{"formula": "Cd5OTe4", "sg": "I-4m2, No. 119", "case": "-3.6% uniaxial deformation along [001]", "xc": "HSE06", "theoretical Eg [eV]": 1.34}
{"formula": "Rh3Cr", "sg": "Pm-3m, No. 221", "case": "+1.2% uniaxial deformation along [111]", "xc": "LAK", "magnetic moment per atom [μB per atom]": 0.44}
{"formula": "BiAuCs2", "sg": "Cmcm, No. 63", "xc": "r2SCAN", "bulk modulus B0 [GPa]": 13}
{"formula": "CoZr2Ge2", "sg": "C2/m, No. 12", "case": "at 5 gigapascals", "xc": "PBEsol", "V/N [Å3/atom]": 16.0}
{"formula": "Ga2TeS", "sg": "P-3m1, No. 164", "case": "+0.8% uniaxial deformation along [1-100]", "xc": "rev-vdW-DF2", "ΔE vs. the undeformed cell [meV/atom]": 0.238, "applied uniaxial stress (σ > 0 for tension) [GPa]": 0.529}
{"formula": "MoTi2Zr2C4", "sg": "Cm, No. 8", "xc": "PBEsol", "theoretical Eg [eV]": 0.00}
{"formula": "Sr2Bi2O7", "sg": "C2/m", "case": "on the lattice of Ba2Bi2O7", "xc": "vdW-DF-cx", "theoretical lowest direct bandgap [eV]": 0.837}
{"formula": "KHF2", "sg": "P63/mmc", "xc": "PBEsol", "Hill-averaged shear modulus GH [GPa]": 5.41, "isotropic Young's modulus in the Voigt–Reuss–Hill (VRH) scheme [GPa]": 15.06, "elastic stiffness constant C11 [GPa]": 30.01, "elastic stiffness constant C12 [GPa]": 15.92, "elastic stiffness constant C13 [GPa]": 18.68}
{"formula": "C4H4Cl2", "sg": "P-1", "case": "at 1.5 GPa", "xc": "evGW@r2SCAN", "theoretical lowest direct bandgap [eV]": 5.696}
{"formula": "Sr2TaNO3", "sg": "Immm", "case": "+1.5% biaxial strain in the (001) plane", "xc": "N12", "V/N [Å3/atom]": 14.7}
{"formula": "Lu3C2", "sg": "P-3m1, No. 164", "xc": "WC", "average DOS within approximately ±0.2 eV of the Fermi level [states/eV per atom]": 0.492}
{"formula": "Pd3Ta", "sg": "Pmmn, No. 59", "case": "lattice fixed to that of TaNi3", "xc": "PET-OMat-S (machine-learned potential)", "Hill-averaged shear modulus GH [GPa]": 194.6, "isotropic Young's modulus in the Voigt–Reuss–Hill (VRH) scheme [GPa]": 527.1, "Poisson's ratio νH in the Hill approximation": 0.354, "polycrystalline longitudinal elastic wave velocity vl [km s⁻¹]": 7.144, "transverse wave speed cT in a polycrystalline solid [km s⁻¹]": 3.393, "Debye temperature from elastic wave velocities [K]": 492.5}
{"formula": "CsKGe2H6", "sg": "Pm", "xc": "HSE06", "mean Cs-site bond distance (CN = 9) [angstrom]": 3.137}
{"formula": "Ga4CuPd3La2", "sg": "P-4m2, No. 115", "case": "-0.8% uniaxial deformation along [100]", "xc": "r2SCAN", "remark": "doubtful", "average DOS within approximately ±0.2 eV of the Fermi level [states/eV per atom]": 0.597, "ΔE vs. the undeformed cell [meV/atom]": 0.336}
{"formula": "TiZr2HfN4", "sg": "Fmmm, No. 69", "xc": "HSE06", "remark": "doubtful: it includes the strain energy of another functional's geometry", "formation energy per atom [eV per atom]": -1.79}
{"formula": "SiO2", "sg": "P6_322, No. 182", "xc": "PBEsol", "lattice parameter along the a axis [angstrom]": 5.077, "c [angstrom]": 8.602, "calculated density [g/cm3]": 2.078, "average distance from each atom to its closest neighbor [angstrom]": 1.614, "experimental value": "a = 5.05, c = 8.26 Å (LHP tridymite, high-temperature phase, listed with 400 C); SiO2 (hexagonal quartz-like): density 2.65 g/cm³"}